DFT results

Crystal  Symmetry  Functional  V/N [A^3/atom]
PaON  Pnma  optB86b-vdW  13.1